[HSE06] hanawaltite (Hg7O3Cl2), +1% biaxial strain in the (001) plane: first-shell O bond distance (max.) = 2.319 angstrom, perpendicular strain ε_⊥ along the (001) normal = -1.566 %
[PBE0] ordered Hg0.5Zn0.5S0.5Se0.5 (P6_3mc): computed lowest direct band-gap energy E_dir = 1.874 eV
[MACE-MPA-0 (machine-learned potential)] MgTa3Fe8 (R3m) (remark: without LO-TO splitting): maximum zone-center phonon frequency (no LO-TO splitting) = 306 cm^-1
[LDA] 1T-TaS2 (P-3m1): density of electronic states g(E) within roughly 0.2 eV on either side of the Fermi level = 0.525 states/eV per atom, avg. Fermi velocity v_F = 5.106 10⁵ m/s
[MACE-MPA-0 (machine-learned potential)] Sc3Zn4 (I4/mmm) (remark: without LO-TO splitting): maximum zone-center phonon frequency (no LO-TO splitting) = 174 cm^-1
[PET-OMAD-S (machine-learned potential)] ordered Mo1.5W0.5TiC3 (P-3m1): arithmetic mean of the Voigt and Reuss shear moduli = 143.6 GPa, isotropic Young's modulus in the Voigt–Reuss–Hill (VRH) scheme = 370.7 GPa, elastic constant C11 = 478.0 GPa, elastic constant C12 = 170.7 GPa, elastic constant C13 = 227.3 GPa, elastic constant C33 = 450.6 GPa
[TPSSh] β-O (R-3m), at 1 GPa: largest local magnetic moment (spin contribution) = 0.812 μ_B
[LDA] MoTlF6 (Fm-3m): net magnetic moment μ = 0.12 μ_B/atom